Simulation summary

As4MoNb (space group Cm), under uniaxial strain of +2.4% in the [010] direction / DFT (r2SCAN) / longest Nb bond length in the first coordination shell: 3.458 angstrom / average lateral strain: -0.626 %
LaLuO7Si2 (space group C2) / DFT-PBE / volume per atom: 13.8 Å^3/atom
N3NbTiV (space group P3m1) / PET-OMat-S (machine-learned potential) / Voigt–Reuss–Hill shear modulus: 123.2 GPa / modulus of elasticity (Hill average): 321.3 GPa / c11: 434.2 GPa / c12: 169.7 GPa / c13: 215.3 GPa / c33: 385.2 GPa
As5Ga3In2 (space group R3m) / DFT (LDA) / computed band-gap energy: 0.00 eV [lab value: Ga0.6In0.4As (alloy, F-43m): band gap = 0.9 eV (polycrystal, direct, n-type, extrapolated to 0 K, optical absorption)]